Simulation summary

formula & case & functional & remark & result \\
\hline
α-cristobalite SiO2(101) with 4.9 single silanols per nm² & band of the O-H stretch of OH bonded to Si (one mode per cell) at the reacting site after the step O-HfCl3* + H2O2 → O-HfCl2(OOH)* + HCl (earlier: HfCl4 binds at O-H and loses Cl as HCl), 1.6 nm² cell & rev-vdW-DF2 & such values missed their lab check in r2SCAN+rVV10; the product may have lower forms & harmonic frequency ω 3658 cm⁻¹ \\
bare Mo(110) & band of the antisymmetric N-C stretch of CH bonded to two C and N (mixed with the rock of CH3 bonded to C; C-C stretch of CH3 bonded to C; one mode per cell) at the reacting site after the step SiH3(NiPr2) → SiH3* + NiPr2*, 1.1 nm² cell & rev-vdW-DF2 & such values missed their lab check in r2SCAN+rVV10; the product may have lower forms & harmonic frequency ω 926 cm⁻¹ \\
clean Ir(111) & band of the umbrella of CH3 bonded to C (one mode per cell) at the reacting site before the step Et* + H* → C2H6 (earlier: C2H6 dissociates at a bond to H), 1.0 nm² cell & r2SCAN+rVV10 & such values missed their lab check in r2SCAN+rVV10 & harmonic frequency ω 1369 cm⁻¹ \\
Si(001)-(2×1) surface terminated with hydrogen except at the reaction site & band of the rock of BH2 bonded to two Si (one mode per cell) at the reacting site after the step BH3(g) → BH2* + H* (at neighbouring atoms of two dimers in one row (bare Si and bare Si)), 2.4 nm² cell & r2SCAN+rVV10 & the product may have lower forms & harmonic frequency ω 595 cm⁻¹; harmonic frequency ω of the deuterated analog (D for H) 485 cm⁻¹ \\
β-Si3N4(0001) with NH2 and NH coverages of 6.0 and 6.0 nm⁻² & band of the antisymmetric N-H stretch of hydrogen-bonded NH2 bonded to Si (mixed with the antisymmetric N-H stretch of weakly hydrogen-bonded NH2 bonded to Si; one mode per cell) at the reacting site after the step Ru(dmbd)(CO)3 → Ru(dmbd)(CO)2* + CO (dmbd = 2,3-dimethylbutadiene), 1.5 nm² cell & r2SCAN+rVV10 & such values missed their lab check in r2SCAN+rVV10; the product may have lower forms & harmonic frequency ω 3633 cm⁻¹; harmonic frequency ω of the deuterated analog (D for H) 2681 cm⁻¹ \\
bare Ru(0001) & band of the antisymmetric deformation of CH3 bonded to N (mixed with the umbrella of CH3 bonded to N; the higher in wavenumber of 2 such; 2 modes per cell) at the reacting site after the step SiMe3* → SiMe2* + Me* (earlier: SiMe3(NMe2) dissociates at its bond to NMe2), 1.0 nm² cell & r2SCAN+rVV10 & such values missed their lab check in r2SCAN+rVV10; the product may have lower forms & harmonic band position averaged over modes with intensities as weights 1484 cm⁻¹; harmonic frequency ω of the deuterated analog (D for H) 1107 cm⁻¹ \\
cubic yttrium oxide & nearest-neighbor Ge_{Y}–N_{O} pair, charge +3, C1 symmetry, local vibrational mode: the highest of 2, mainly a stretch of O-N & HSE06 at r2SCAN's lattice & its lab check passed, but had no case like this & harmonic frequency ω 1161 cm⁻¹ \\
hydroxylated monoclinic HfO2(-111), with 2.3 terminal OH and 2.3 bridging OH per nm² & band of the skeletal bend at N bonded to two C, Hf and Si (mixed with the skeletal bend at Si bonded to two C, N and O; Hf-O stretch of O bonded to Hf and Si; one mode per cell) at the reacting site after the step O-H* + SiMe2(NMe2)2 → O-SiMe2(NMe2)* + HNMe2, 1.3 nm² cell & DFT (PBEsol) & such values missed their lab check in r2SCAN+rVV10; the product may have lower forms & harmonic frequency ω 446 cm⁻¹ \\
hydroxylated (0001) surface of α-Al2O3 at a bridging OH coverage of 15.3 nm⁻² & band of the symmetric C-H stretch of CH2 bonded to two C (one mode per cell) at the reacting site after the step O-H* + Si(nPr)Cl3 → O-Si(nPr)Cl2* + HCl, 1.4 nm² cell & rev-vdW-DF2 & such values missed their lab check in r2SCAN+rVV10; the product may have lower forms & harmonic frequency ω 2944 cm⁻¹ \\